Relaxed structures from a DFT study of Rh(hfac)(CO)2 adsorbed on Rh(211) precovered with 11.2 B per nm²

They can include metastable forms and reference structures, such as a clean host or a free molecule. Learned potentials proposed many of the starting structures, and made any amorphous part.

A slab (B20C7F6HO4Rh121), relaxed in rev-vdW-DF2 with the first 60 atoms held:
159
Lattice="13.4753 0 0 -2.6951 13.2031 0 0 0 27.5" pbc="T T F"
Rh 6.738 0 6
Rh -0.27 1.32 6
Rh 6.199 2.641 6
Rh -0.808 3.961 6
Rh 5.66 5.281 6
Rh -1.347 6.601 6
Rh 5.121 7.922 6
Rh -1.887 9.242 6
Rh 4.582 10.562 6
Rh -2.426 11.883 6
Rh 2.156 0.44 6.778
Rh 8.624 1.76 6.778
Rh 1.617 3.081 6.778
Rh 8.085 4.401 6.778
Rh 1.078 5.721 6.778
Rh 7.546 7.042 6.778
Rh 0.539 8.362 6.778
Rh 7.007 9.682 6.778
Rh 0 11.002 6.778
Rh 6.468 12.323 6.778
Rh 11.05 0.88 7.556
Rh 4.043 2.2 7.556
Rh 10.511 3.521 7.556
Rh 3.504 4.841 7.556
Rh 9.972 6.161 7.556
Rh 2.965 7.482 7.556
Rh 9.433 8.802 7.556
Rh 2.426 10.122 7.556
Rh 8.894 11.443 7.556
Rh 1.887 12.763 7.556
Rh 0 0 8.334
Rh 6.468 1.32 8.334
Rh -0.539 2.641 8.334
Rh 5.929 3.961 8.334
Rh -1.078 5.281 8.334
Rh 5.39 6.601 8.334
Rh -1.617 7.922 8.334
Rh 4.851 9.242 8.334
Rh -2.156 10.562 8.334
Rh 4.312 11.883 8.334
Rh 8.894 0.44 9.112
Rh 1.887 1.76 9.112
Rh 8.355 3.081 9.112
Rh 1.347 4.401 9.112
Rh 7.816 5.721 9.112
Rh 0.808 7.042 9.112
Rh 7.277 8.362 9.112
Rh 0.27 9.682 9.112
Rh 6.738 11.002 9.112
Rh -0.269 12.323 9.112
Rh 4.312 0.88 9.89
Rh 10.78 2.2 9.89
Rh 3.773 3.521 9.89
Rh 10.241 4.841 9.89
Rh 3.234 6.161 9.89
Rh 9.702 7.482 9.89
Rh 2.695 8.802 9.89
Rh 9.163 10.122 9.89
Rh 2.156 11.443 9.89
Rh 8.624 12.763 9.89
Rh 13.188 1.303 10.627
Rh 6.167 2.639 10.625
Rh 12.655 3.967 10.62
Rh 5.639 5.283 10.631
Rh 5.103 7.911 10.638
Rh 4.587 10.55 10.631
Rh 12.103 6.595 10.667
Rh 11.559 9.233 10.663
Rh 11.039 11.882 10.661
Rh 4.007 13.184 10.66
Rh 2.106 0.427 11.435
Rh 8.569 1.758 11.422
Rh 1.615 3.075 11.39
Rh 8.045 4.385 11.432
Rh 1.001 5.703 11.424
Rh 7.499 7.018 11.448
Rh 0.472 8.359 11.408
Rh 6.982 9.66 11.432
Rh -0.062 10.993 11.413
Rh 6.413 12.293 11.413
Rh 11.003 0.867 12.225
Rh 4.037 2.176 12.187
Rh 10.45 3.478 12.196
Rh 3.576 4.769 12.208
Rh 9.895 6.129 12.203
Rh 3.01 7.543 12.239
Rh 9.357 8.751 12.219
Rh 2.459 10.158 12.235
Rh 8.865 11.393 12.257
Rh 1.834 12.776 12.26
Rh 6.397 1.284 13
Rh -0.513 2.635 12.95
Rh 6.063 3.873 13.045
Rh 5.501 6.557 13.096
Rh -1.528 7.881 13.142
Rh 4.997 9.286 13.082
Rh 4.37 11.94 13.109
Rh 0.004 0.039 13.153
Rh 12.398 5.175 13.17
B 2.15 5.938 13.182
Rh -2.058 10.547 13.153
B 1.296 8.72 13.303
B 0.809 10.864 13.316
B 7.183 12.036 13.325
B 8.229 4.259 13.503
B 7.651 6.992 13.508
B 7.205 9.607 13.506
Rh 1.883 1.814 13.7
B 9.478 2.533 13.73
Rh 8.817 0.558 13.89
Rh 1.308 4.277 13.934
B 3.83 1.043 13.967
B 10.991 6.293 14.056
B 10.498 8.924 14.06
Rh -0.274 12.475 14.076
B 11.94 1.356 14.152
B 11.454 3.267 14.159
Rh 0.696 6.946 14.203
B 10.104 11.644 14.198
B 4.603 7.796 14.549
Rh 3.844 3.363 14.627
B 5.13 5.058 14.625
Rh 0.013 9.578 14.622
B 4.143 10.495 14.586
Rh 9.9 4.627 14.669
Rh 9.326 7.297 14.691
Rh 8.891 9.988 14.69
Rh 2.256 11.542 14.734
B 6.978 0.222 14.766
Rh 3.392 6.138 14.819
Rh 2.835 8.874 14.764
Rh 8.501 12.706 14.85
Rh 7.201 5.447 14.948
Rh 6.668 8.186 14.931
Rh 6.229 10.949 14.892
Rh 7.708 2.76 15.125
B 5.804 3.472 15.154
B 1.062 13.087 15.394
Rh 10.488 2.011 15.486
Rh 5.308 1.153 15.563
Rh 7.651 0.636 16.799
C 7.129 11.318 16.915
C 7.791 12.639 16.894
O 9.764 0.583 17.044
C 7.957 2.69 17.056
H 7.814 10.494 17.139
C 5.78 11.07 17.329
C 5.747 0.942 17.507
O 4.822 11.907 17.502
F 6.332 8.719 17.603
F 9.855 11.639 17.637
F 12.43 0.622 17.654
F 4.221 9.289 17.725
C 9.02 12.692 17.828
C 5.469 9.711 17.987
O 8.164 3.234 18.073
O 5.309 0.903 18.589
F 8.622 12.658 19.123
F 5.593 9.837 19.325

A slab (B20C7F6HO4Rh121), relaxed in rev-vdW-DF2 with the first 60 atoms held:
159
Lattice="13.4753 0 0 -2.6951 13.2031 0 0 0 27.5" pbc="T T F"
Rh 6.738 0 6
Rh -0.27 1.32 6
Rh 6.199 2.641 6
Rh -0.808 3.961 6
Rh 5.66 5.281 6
Rh -1.347 6.601 6
Rh 5.121 7.922 6
Rh -1.887 9.242 6
Rh 4.582 10.562 6
Rh -2.426 11.883 6
Rh 2.156 0.44 6.778
Rh 8.624 1.76 6.778
Rh 1.617 3.081 6.778
Rh 8.085 4.401 6.778
Rh 1.078 5.721 6.778
Rh 7.546 7.042 6.778
Rh 0.539 8.362 6.778
Rh 7.007 9.682 6.778
Rh 0 11.002 6.778
Rh 6.468 12.323 6.778
Rh 11.05 0.88 7.556
Rh 4.043 2.2 7.556
Rh 10.511 3.521 7.556
Rh 3.504 4.841 7.556
Rh 9.972 6.161 7.556
Rh 2.965 7.482 7.556
Rh 9.433 8.802 7.556
Rh 2.426 10.122 7.556
Rh 8.894 11.443 7.556
Rh 1.887 12.763 7.556
Rh 0 0 8.334
Rh 6.468 1.32 8.334
Rh -0.539 2.641 8.334
Rh 5.929 3.961 8.334
Rh -1.078 5.281 8.334
Rh 5.39 6.601 8.334
Rh -1.617 7.922 8.334
Rh 4.851 9.242 8.334
Rh -2.156 10.562 8.334
Rh 4.312 11.883 8.334
Rh 8.894 0.44 9.112
Rh 1.887 1.76 9.112
Rh 8.355 3.081 9.112
Rh 1.347 4.401 9.112
Rh 7.816 5.721 9.112
Rh 0.808 7.042 9.112
Rh 7.277 8.362 9.112
Rh 0.27 9.682 9.112
Rh 6.738 11.002 9.112
Rh -0.269 12.323 9.112
Rh 4.312 0.88 9.89
Rh 10.78 2.2 9.89
Rh 3.773 3.521 9.89
Rh 10.241 4.841 9.89
Rh 3.234 6.161 9.89
Rh 9.702 7.482 9.89
Rh 2.695 8.802 9.89
Rh 9.163 10.122 9.89
Rh 2.156 11.443 9.89
Rh 8.624 12.763 9.89
Rh 13.185 1.318 10.634
Rh 6.161 2.639 10.631
Rh 12.645 3.966 10.633
Rh 5.62 5.279 10.64
Rh 12.1 6.604 10.648
Rh 5.124 7.915 10.638
Rh 4.561 10.544 10.634
Rh 11.034 11.885 10.648
Rh 4.01 13.186 10.65
Rh 11.576 9.237 10.657
Rh 2.128 0.434 11.422
Rh 8.547 1.751 11.409
Rh 1.585 3.076 11.418
Rh 8.045 4.407 11.436
Rh 1.02 5.713 11.381
Rh 0.486 8.349 11.419
Rh 6.973 9.667 11.425
Rh -0.064 11 11.393
Rh 6.411 12.302 11.397
Rh 7.517 7.032 11.455
Rh 10.937 0.861 12.226
Rh 4.039 2.172 12.196
Rh 10.404 3.509 12.213
Rh 3.498 4.819 12.241
Rh 9.898 6.149 12.217
Rh 2.996 7.501 12.246
Rh 9.357 8.785 12.198
Rh 8.807 11.428 12.231
Rh 2.476 10.09 12.298
Rh 1.893 12.817 12.26
Rh 6.556 1.325 13.048
Rh -0.538 2.679 13.042
Rh 6.069 3.909 13.008
Rh 4.448 11.898 13.047
Rh 0.067 0.019 13.072
Rh -1.006 5.334 13.104
Rh 5.501 6.599 13.085
Rh 5.023 9.224 13.119
Rh -2.068 10.579 13.113
B 1.763 6.195 13.243
Rh -1.513 7.941 13.152
B 0.952 11.134 13.208
B 1.357 8.36 13.344
B 8.942 1.869 13.408
B 6.861 12.335 13.403
B 8.17 4.522 13.533
B 7.623 6.942 13.541
B 7.222 9.719 13.477
Rh 1.884 1.834 13.703
Rh 1.318 4.316 13.913
B 3.838 1.068 13.994
B 12.135 1.119 14.045
B 11.531 3.812 14.035
B 10.474 8.985 14.02
B 10.993 6.375 14.064
B 10.001 11.659 14.071
Rh -0.242 12.514 14.135
B 5.034 5.022 14.434
Rh 0.143 9.676 14.354
Rh 3.831 3.369 14.619
Rh 0.519 6.971 14.601
B 4.647 7.737 14.637
B 4.157 10.476 14.575
B 3.825 13.053 14.647
Rh 10.519 2.179 14.742
Rh 9.832 4.761 14.706
Rh 9.301 7.389 14.663
Rh 8.871 10.061 14.687
Rh 8.488 0.36 14.785
Rh 3.261 6.076 14.803
Rh 2.314 11.588 14.806
Rh 8.39 12.729 14.755
Rh 7.823 2.919 14.943
Rh 2.853 8.862 14.93
Rh 6.208 10.936 14.853
B 5.822 3.333 15.07
Rh 7.04 5.509 15.086
Rh 6.722 8.273 15.06
Rh 5.301 1.208 15.485
B 1.061 13.133 15.482
C 3.035 5.936 16.724
Rh 4.431 7.497 16.715
C 2.863 8.839 16.908
C 7.696 7.601 16.957
O 5.892 5.974 17.136
C 7.188 6.231 17.132
H 8.784 7.701 17.067
C 6.944 8.766 17.364
F 9.009 10.045 17.437
O 2.57 5.443 17.679
O 5.699 8.825 17.706
F 9.327 5.41 17.846
F 7.13 11.127 17.778
O 2.374 9.26 17.885
C 7.748 9.944 17.953
F 7.616 4.059 18.062
C 7.994 5.349 18.099
F 7.887 9.741 19.28
F 7.808 5.796 19.367

A slab (B20C7F6HO4Rh121), relaxed in rev-vdW-DF2 with the first 60 atoms held:
159
Lattice="13.4753 0 0 -2.6951 13.2031 0 0 0 27.5" pbc="T T F"
Rh 6.738 0 6
Rh -0.27 1.32 6
Rh 6.199 2.641 6
Rh -0.808 3.961 6
Rh 5.66 5.281 6
Rh -1.347 6.601 6
Rh 5.121 7.922 6
Rh -1.887 9.242 6
Rh 4.582 10.562 6
Rh -2.426 11.883 6
Rh 2.156 0.44 6.778
Rh 8.624 1.76 6.778
Rh 1.617 3.081 6.778
Rh 8.085 4.401 6.778
Rh 1.078 5.721 6.778
Rh 7.546 7.042 6.778
Rh 0.539 8.362 6.778
Rh 7.007 9.682 6.778
Rh 0 11.002 6.778
Rh 6.468 12.323 6.778
Rh 11.05 0.88 7.556
Rh 4.043 2.2 7.556
Rh 10.511 3.521 7.556
Rh 3.504 4.841 7.556
Rh 9.972 6.161 7.556
Rh 2.965 7.482 7.556
Rh 9.433 8.802 7.556
Rh 2.426 10.122 7.556
Rh 8.894 11.443 7.556
Rh 1.887 12.763 7.556
Rh 0 0 8.334
Rh 6.468 1.32 8.334
Rh -0.539 2.641 8.334
Rh 5.929 3.961 8.334
Rh -1.078 5.281 8.334
Rh 5.39 6.601 8.334
Rh -1.617 7.922 8.334
Rh 4.851 9.242 8.334
Rh -2.156 10.562 8.334
Rh 4.312 11.883 8.334
Rh 8.894 0.44 9.112
Rh 1.887 1.76 9.112
Rh 8.355 3.081 9.112
Rh 1.347 4.401 9.112
Rh 7.816 5.721 9.112
Rh 0.808 7.042 9.112
Rh 7.277 8.362 9.112
Rh 0.27 9.682 9.112
Rh 6.738 11.002 9.112
Rh -0.269 12.323 9.112
Rh 4.312 0.88 9.89
Rh 10.78 2.2 9.89
Rh 3.773 3.521 9.89
Rh 10.241 4.841 9.89
Rh 3.234 6.161 9.89
Rh 9.702 7.482 9.89
Rh 2.695 8.802 9.89
Rh 9.163 10.122 9.89
Rh 2.156 11.443 9.89
Rh 8.624 12.763 9.89
Rh 13.191 1.312 10.636
Rh 6.166 2.634 10.631
Rh 12.652 3.959 10.634
Rh 5.629 5.288 10.638
Rh 12.106 6.6 10.649
Rh 4.579 10.553 10.625
Rh 11.039 11.881 10.646
Rh 5.1 7.912 10.654
Rh 11.561 9.24 10.655
Rh 4.005 13.179 10.656
Rh 2.13 0.44 11.425
Rh 8.553 1.739 11.415
Rh 1.589 3.072 11.432
Rh 8.032 4.388 11.422
Rh 1.029 5.709 11.392
Rh 7.505 7.028 11.443
Rh 0.463 8.356 11.385
Rh 6.984 9.668 11.445
Rh -0.061 11.001 11.404
Rh 6.439 12.295 11.428
Rh 10.946 0.854 12.214
Rh 4.054 2.187 12.198
Rh 10.41 3.496 12.21
Rh 3.55 4.81 12.237
Rh 9.893 6.133 12.206
Rh 9.363 8.774 12.196
Rh 8.822 11.415 12.216
Rh 2.979 7.517 12.269
Rh 2.441 10.125 12.266
Rh 1.859 12.801 12.265
Rh 6.552 1.322 13.05
Rh -0.519 2.641 13.05
Rh 6.044 3.917 13.015
Rh -1.005 5.286 13.078
Rh 5.522 6.597 13.138
Rh -1.517 7.934 13.141
Rh 4.999 9.215 13.086
Rh -2.063 10.574 13.126
Rh 4.464 11.911 13.056
Rh -2.632 13.198 13.076
B 2.047 5.959 13.22
B 1.185 8.647 13.281
B 0.825 10.942 13.29
B 8.933 1.696 13.42
B 8.305 4.365 13.465
B 7.692 6.959 13.499
B 7.113 9.709 13.533
B 6.692 12.167 13.502
Rh 1.907 1.823 13.722
B 3.857 1.014 13.934
B 12.109 1.064 14.032
B 11.568 3.751 14.047
Rh 1.316 4.283 14.004
B 11.036 6.338 14.043
B 10.477 8.997 14.028
B 9.951 11.623 14.054
Rh -0.268 12.493 14.119
Rh 0.651 6.954 14.336
B 4.022 10.46 14.436
Rh 3.867 3.431 14.6
B 5.159 5.069 14.634
Rh 9.366 7.359 14.648
B 4.609 7.843 14.631
Rh -0.008 9.649 14.591
B 3.764 13.081 14.637
Rh 10.502 2.13 14.726
Rh 9.895 4.729 14.713
Rh 8.807 10.015 14.672
Rh 8.305 12.676 14.7
Rh 2.705 8.912 14.825
Rh 2.257 11.627 14.771
Rh 8.426 0.318 14.884
Rh 7.85 2.886 14.923
Rh 7.212 5.448 14.949
Rh 3.384 6.146 14.944
Rh 6.065 10.819 15.033
B 5.866 3.404 15.104
Rh 6.745 8.134 15.078
Rh 5.25 1.247 15.469
B 1.001 13.174 15.475
Rh 4.342 8.025 16.712
C 2.473 8.949 16.755
C 3.399 6.188 16.918
C 7.41 9.188 16.953
H 8.456 9.503 17.063
O 5.126 10.021 17.088
C 6.422 10.262 17.1
C 7.15 7.819 17.338
F 9.543 7.414 17.409
O 6.017 7.3 17.704
O 1.864 9.224 17.717
F 8.212 5.707 17.773
F 8.086 11.851 17.795
O 3.111 5.612 17.895
C 8.339 7.037 17.933
F 5.988 12.475 17.916
C 6.819 11.421 18.029
F 8.396 7.29 19.258
F 6.773 10.998 19.316
